First-principles data

Q: What does DFT-r2SCAN give for RbPtGe2 (Cmcm)?
A: The number of electrons in occupied 4p states per Rb atom is 6.0, the rubidium 4p band centre (filled states only, Fermi level at zero) is -12.13 eV, the number of electrons in occupied 5d states per Pt atom is 9.0, the platinum 5d band centre (filled states only, Fermi level at zero) is -3.68 eV, the number of electrons in occupied 4s states per Ge atom is 1.6 and the germanium 4s band centre (filled states only, Fermi level at zero) is -8.07 eV.

Q: What does DFT-r2SCAN give for Hf3InC (Cmcm)?
A: The electric field gradient (EFG) Vzz at indium nuclei is 16.8 ×10²¹ V/m², the EFG asymmetry parameter η at the In site is 0.58, the magnitude of the In quadrupole coupling constant is 313 MHz, the maximum indium nuclear quadrupole resonance (NQR) frequency is 50.8 MHz, the electric field gradient (EFG) Vzz at carbon nuclei is 0.39 ×10²¹ V/m² and the EFG asymmetry parameter η at the C site is 0.31.

Q: What does DFT-r2SCAN give for Hf2NiC (Cmcm)?
A: The average Bader volume of Hf is 12.9 Å3, the average Bader volume of Ni is 17.0 Å3 and the average Bader volume of C is 14.7 Å3.

Task: estimate the DFT-r2SCAN result for Ti3NbRh2 (P4/mmm).
Answer: ΔEf -0.57 eV atom⁻¹

Task: estimate the DFT-r2SCAN result for ZnRuMnV (#216).
Answer: local magnetic moment on V -1.37 Bohr magnetons, local magnetic moment on Mn 3.27 Bohr magnetons and local magnetic moment on Ru 0.40 Bohr magnetons

Q: What does DFT-HSE06 give for HoTbSi2O7 (#5) (remark: 4f levels left out)?
A: The theoretical bandgap energy is 6.52 eV.

Q: What does DFT-r2SCAN give for In3Rb2 (#139)?
A: The mh* (ab plane) is 0.81 m_0 and the c-axis hole effective mass is 2.6 m_0.

Q: What does r2SCAN+rVV10 give for LaInS2 (R3m)?
A: The ΔEf is -1.60 eV atom⁻¹.

Task: estimate the r2SCAN+U result for GaFeF5 (#12).
Answer: number of electrons in occupied 2p states per F atom 5.6 and VBM-referenced center of mass of the occupied F 2p partial DOS -4.79 eV

Task: estimate the DFT-r2SCAN result for UCd2MgO6 (#14).
Answer: average net Bader charge per Mg atom 1.77 e, average net Bader charge per Cd atom 1.33 e, average net Bader charge per U atom 2.95 e and average net Bader charge per O atom -1.23 e

Task: estimate the DFT-r2SCAN result for Be2PbK2F8 (#166).
Answer: effective mass of electrons 1.40 m_0

Q: What does DFT-HSE06 give for MoZnCu2La4O12 (#12)?
A: The theoretical bandgap energy is 3.40 eV.

Q: What does DFT-r2SCAN give for Ga4Pt3Sr (#123)?
A: The Fermi-level DOS including spin-orbit effects is 0.43 per eV per atom.

Q: What does r2SCAN+rVV10 give for platinous bromide (PtBr2) (#166)?
A: The mh* (ab plane) is 21 m_0 and the c-axis hole effective mass is 7.5 m_0.

Q: What does DFT-r2SCAN give for RhLaAs2 (#166)?
A: The electric field gradient (EFG) Vzz at arsenic nuclei is 1.41 ×10²¹ V/m², the EFG asymmetry parameter η at the As site is 0.00, the magnitude of the As quadrupole coupling constant is 10.6 MHz and the maximum arsenic nuclear quadrupole resonance (NQR) frequency is 5.31 MHz.

Q: What does DFT-r2SCAN give for Au4Ag3Cu2 (#12)?
A: The distance between the nearest copper and gold atoms is 2.76 Å, the shortest Ag–Ag bond length is 2.79 Å and the distance between the nearest silver and gold atoms is 2.80 Å.

Q: What does DFT-r2SCAN give for Ca4Au2Ge (R-3m)?
A: The orbital-resolved DOS at EF for Ca 3d (eV⁻¹ per Ca atom) is 0.25, the orbital-resolved DOS at EF for Au 5d (eV⁻¹ per Au atom) is 0.032, the orbital-resolved DOS at EF for Ge 4s (eV⁻¹ per Ge atom) is 0.029 and the orbital-resolved DOS at EF for Ge 4p (eV⁻¹ per Ge atom) is 0.22.

Task: estimate the DFT-r2SCAN result for Sc6Ge2BiTe3 (#12).
Answer: magnitude of the Bi quadrupole coupling constant 42.0 MHz and maximum bismuth nuclear quadrupole resonance (NQR) frequency 7.00 MHz

Q: What does r2SCAN+U give for TiMoF6 (C2/m)?
A: The E(VB) − E(VB−1) in the spin channel of the valence-band maximum is 1.34 eV.

Task: estimate the DFT-r2SCAN result for AlAu2CaSi (#119).
Answer: average volume per atom 19.7 Å^3/atom

Q: What does DFT-r2SCAN give for RbK2YbV2O8 (P-3m1)?
A: The total magnetic moment per atom is 0.07 μB/atom.

Task: estimate the DFT-r2SCAN result for Mn2ScSe3 (C2/m).
Answer: ΔEf -1.22 eV atom⁻¹

Q: What does DFT-r2SCAN give for PtRhRuMo (#47)?
A: The D(EF) is 0.90 per eV per atom.

Q: What does r2SCAN+U shifted to the HSE06 gap give for Co4InO8 (C2/m)?
A: The RI at 589 nm (20° from the c axis) is 2.39, the index of refraction for b-polarized light (589 nm) is 2.65 and the refractive index at 589 nm for light polarized at 12° to a is 3.08.

Task: estimate the DFT-r2SCAN result for Ta5Si3N (P63/mcm).
Answer: unscreened Drude plasma energy 3.74 eV, lowest unscreened intraband plasma energy over electric-field directions 3.27 eV, lowest-energy plasmon 21.13 eV, localized surface plasmon resonance quality factor −ε1/ε2 at 633 nm 0.12, solar absorptance of an opaque sample 41 % and visible light transmittance of a 10 nm film 23 %

Q: What does DFT-r2SCAN give for GaCu2Sr2 (#15)?
A: The average Bader volume of Sr is 21.4 Å3, the average Bader volume of Cu is 24.7 Å3 and the average Bader volume of Ga is 28.5 Å3.

Q: What does DFT-r2SCAN give for MgSc2C (#194)?
A: The orbital-resolved DOS at EF for Sc 3d (eV⁻¹ per Sc atom) is 0.47 and the orbital-resolved DOS at EF for C 2p (eV⁻¹ per C atom) is 0.043.

Task: estimate the r2SCAN+U result for WPO5 (#19).
Answer: ΔEf -2.31 eV atom⁻¹

Task: estimate the DFT-r2SCAN result for AlPd2Mg3 (#227).
Answer: ΔEf -0.65 eV atom⁻¹

Q: What does DFT-HSE06 give for UYBa2S6 (#14)?
A: The theoretical bandgap energy is 2.61 eV.

Q: What does DFT-r2SCAN give for Ni15NbGe4 (#123)?
A: The distance between the nearest nickel and germanium atoms is 2.47 Å, the shortest Ni–Ni bond length is 2.50 Å and the distance between the nearest niobium and nickel atoms is 2.52 Å.

Task: estimate the r2SCAN+rVV10 result for C10H6N2O4Se2 (#14).
Answer: number of electrons in occupied 2p states per N atom 2.9, VBM-referenced center of mass of the occupied N 2p partial DOS -5.37 eV, number of electrons in occupied 4p states per Se atom 3.7 and VBM-referenced center of mass of the occupied Se 4p partial DOS -3.69 eV